DFT results

Calculations on the gas-phase reaction MoO2Br2 + SiH3OH → MoO2(OSiH3)Br + HBr (second reactant: a molecular model of a lone silanol, in its smallest model; surface modeled: silica) with transition-state theory with Eckart tunneling on r2SCAN-D4//ωB97X-D3(BJ) (remark: not checked against measurements) yield a decadic logarithm of the reaction rate constant in cm³ per molecule per second at 100 °C in the high-pressure limit of -18.8, a decadic logarithm of the reaction rate constant in cm³ per molecule per second at 200 °C in the high-pressure limit of -17.9, a decadic logarithm of the reaction rate constant in cm³ per molecule per second at 300 °C in the high-pressure limit of -17.4 and a decadic logarithm of the reaction rate constant in cm³ per molecule per second at 400 °C in the high-pressure limit of -16.9.
With B2GP-PLYP-D3(BJ)//ωB97X-D3(BJ), we obtain for gaseous SiMe2(iPr) (name: isopropyldimethylsilicon) an adiabatic electron affinity Eea of 0.90 eV.
Calculations on 1/6[11-2](111) slip in InAs (F-43m) (glide set, electron-doped to 2×10²⁰ e⁻/cm³) with r²SCAN yield a modulus of the Burgers vector for this slip of 2.494 Å.
With transition-state theory on HSE06-D3(BJ)//r2SCAN+rVV10, we obtain for the etch step (*O)3Si(OH) + HCl(g) → (*O)2SiCl(OH) + *OH (HCl breaking the Si-O back bond) on amorphous SiO2 with 2.1 OSiMe3 and 2.1 OH per nm² (at the Si that starts bonded to O at 1.61, O at 1.61, O at 1.62 and O at 1.65 Å, whose 1.65 Å bond breaks, 1.45 nm² cell) (remark: r2SCAN+rVV10 missed its lab check on barriers; one patch of a glass that a learned potential made; one site of one small amorphous model; the reference surface relaxed to a lower form) a log₁₀ of the barrier-crossing rate (s⁻¹ per free site) from the gas phase at 25 °C and 1 Torr of -28.7, a log₁₀ of the barrier-crossing rate (s⁻¹ per free site) from the gas phase at 250 °C and 1 Torr of -15.5, a log₁₀ of the barrier-crossing rate (s⁻¹ per free site) from the gas phase at 600 °C and 1 Torr of -8.4, a log10 of the forward rate constant (s⁻¹) at 25 °C, starting from the adsorbed reactant of -23.6, a log10 of the forward rate constant (s⁻¹) at 250 °C, starting from the adsorbed reactant of -8.3 and a log10 of the forward rate constant (s⁻¹) at 600 °C, starting from the adsorbed reactant of -0.3.
Calculations on wurtzite AlN with Mg on 8.33% of the cation sites and Si on 8.33% of the cation sites ((0001) film at +1% biaxial strain, one quasi-random Al40Mg4Si4N48 cell) with r2SCAN+rVV10 yield a mean Born effective charge of Al, ⊥ c of 2.54 e, a mean Born effective charge of aluminum parallel to the c axis of 2.70 e, a mean Born effective charge of Mg, ⊥ c of 1.81 e, a mean Born effective charge of magnesium parallel to the c axis of 1.96 e, a mean Born effective charge of Si, ⊥ c of 3.09 e and a mean Born effective charge of silicon parallel to the c axis of 3.23 e.
With r2SCAN+rVV10, we obtain for the reaction N-H* + Ru(tmm)(CO)3 → N-Ru(CO)3(tmm·H)* (Ru(tmm)(CO)3 = tricarbonyl(trimethylenemethane)ruthenium) at a full inhibitor layer of dichlorodimethylsilane (bound by SiMe2Cl2 + H* → SiC2H6Cl* + HCl; 2.6 per nm²), less one molecule per cell, on amorphous Si3N4 with 4.3 NH2 and 4.3 NH per nm² (1.16 nm² cell) (remark: not checked against measurements; its edge-sharing tetrahedra may be unusually reactive; one patch of a glass that a learned potential made; the slab has a lower form) a reaction energy to the adsorbed products, relative to the separated reactants of 0.02 eV.
With PBEsol ΔSCF on r2SCAN+rVV10 geometries, we obtain for a surface O atom (bonded to H and 2 Hf, and to Mo of the adsorbate; donating an H bond to O; 1.3 Å below the adsorbate-free surface's top heavy atom) beside the adsorbed product of the step N-H* + MoO2Cl2 → N-MoO2Cl* + HCl on monoclinic HfO₂(001) after amination, with bridge-bonded NH₂ at 3.8 nm⁻² and bridge-bonded OH at 3.8 nm⁻² (adsorbed at an areal density of 0.95/nm²) (remark: its lab check passed, but had no case like this; the surface is metastable, as it has a lower form; the product may have lower forms) an O 1s binding energy (referenced to the vacuum level of the adsorbate-free surface, calibrated to one measured line) of 536.05 eV and an O 1s BE shift from the substrate signal of 1.24 eV.
With ωB97X-D3(BJ), we obtain for gaseous SiFCl⁺ (doublet, cation of: chlorofluorosilylene) a Hirshfeld charge on Si of 0.89 e, a Hirshfeld charge on F of -0.07 e, a Hirshfeld charge on Cl of 0.19 e, a Hirshfeld spin population on the Si atom of 0.73, a Hirshfeld spin population on the F atom of 0.09 and a Hirshfeld spin population on the Cl atom of 0.18.
Calculations on intact adsorbed HfCl4 on clean RuAl(110) surface (adsorbed at an areal density of 1.00/nm²) with r2SCAN on r2SCAN+rVV10 geometries (remark: at best metastable, as a reacted form is lower) yield a Φ (with adsorbate) of 4.79 eV.
Calculations on monolayer H-MoTe2 on a polar monolayer of CuInP2S6 (√3×√3 on 1×1 cells, rotated by 30°, the polar layer strained to fit, the polar layer's dipole away from H-MoTe2, which lies on its side without the Cu) with r2SCAN+rVV10 (remark: not checked against measurements) yield a valence band maximum relative to the vacuum above (at Γ in the supercell's folded zone) of -5.079 eV, a fraction of the VBM state localized on layer 1 from the bottom of 0.00 %, a fraction of the VBM state localized on layer 2 from the bottom of 100 %, a CBM at Γ of the folded supercell Brillouin zone, referenced to the top vacuum level of -4.466 eV, a layer-projected weight of the conduction band minimum (CBM) on layer 1 from the bottom of 94 % and a layer-projected weight of the conduction band minimum (CBM) on layer 2 from the bottom of 6 %.
Calculations on a surface F atom (bonded to 2 Zn; level with the surface's top heavy atom; one of 4 alike) of fluorinated wurtzite ZnO(10-10), with 11.9 F per nm² with r2SCAN on r2SCAN+rVV10 geometries (remark: the surface is metastable, as it has a lower form) yield an atoms-in-molecules (AIM) charge on F in the ground state of -0.73 e and a Bader charge of F with the core hole (hole charge included) of 0.00 e.
Calculations on gaseous Ru(C4H6)(CO)3 (name: (butadiene)tricarbonylruthenium) with ωB97X-D3(BJ) yield a zero-point vibrational energy (ZPVE) of 3.143 eV.